Simulation summary

r²SCAN+rVV10 gives a shorted metal-ferroelectric-metal structure of Pca2_1 Hf0.5Zr0.5O2(001) with C-terminated TaC(111) as top and bottom electrodes (8 cation planes thick, ordered alloy, rock-salt TaC strained to fit the film, single domain, polarization counted from cubic fluorite, at the interface that the polarization points away from) (remark: not checked against measurements; an electrode reconstructed; an interface reacted) an areal density of contacts from the film's Hf to the electrode's C of 6.3 per nm², a shortest length of contacts from the film's Hf to the electrode's C of 2.20 Å, a mean length of contacts from the film's Hf to the electrode's C of 2.49 Å, an areal density of contacts from the film's Zr to the electrode's C of 7.6 per nm², a shortest length of contacts from the film's Zr to the electrode's C of 2.22 Å and a mean length of contacts from the film's Zr to the electrode's C of 2.56 Å.